DFT results

With r2SCAN+rVV10, we obtain for the ordered BeGeAs0.5P1.5(210) surface [C2] a surface energy σ of 1.26 J/m².

With r2SCAN+rVV10, we obtain for the B2 ruthenium monosilicide(100) surface a surface energy σ of 2.24 J/m².

With r2SCAN+rVV10, we obtain for the In4BiTe2(100) surface [I41/amd] a surface energy σ of 0.38 J/m².

With r2SCAN+rVV10, we obtain for the (102) surface of AgCd2AlSe4 [I-42m] a surface energy σ of 0.53 J/m².

With DFT (PBEsol), we obtain for the (111) surface of Hg2Sb2O7 [Fd-3m] a surface energy σ of 1.19 J/m².

With r2SCAN meta-GGA, we obtain for the Ba2LaCu4O8(010) surface [Cmmm] a surface energy σ of 0.93 J/m².

With r2SCAN meta-GGA, we obtain for the Y5Ru2(111) surface [C2/c] a surface energy σ of 1.08 J/m².

With r2SCAN meta-GGA, we obtain for the (11-2) surface of CaAgZn [C2/m] a surface energy σ of 0.78 J/m².